| Crystal | Space group | Case | experimental value | Theory | Result |
|---|---|---|---|---|---|
| NbIr2Cu | I4/mmm | (100) surface, 3.9 Å film | - | DFT (PBEsol) | E_vac − EF 5.05 eV |
| Cs3AgF4 | Immm | (100) surface, 10.1 Å film | - | hybrid DFT (HSE06) | mean nearest-neighbour distance 2.539 Å; film thickness measured between the outermost atomic centers 8.761 Å; shortest interatomic distance 2.328 Å |
| B-tantala | C2/c | substitutional Au impurity at the Ta site, 1 in 12 | undoped Ta2O5 (phase not stated): band gap = 4.1 eV (approximate value) | DFT (r2SCAN) | calculated largest eigenvalue gap in the neighborhood of the Fermi level 1.648 eV; calculated ε(lowest unoccupied) − ε(highest occupied) 1.648 eV |
| tetragonal ZrNi₂Si₂(1 0 0) surface | I4/mmm | 7.5 Å film | - | DFT (PBEsol) | E_vac − EF 4.64 eV |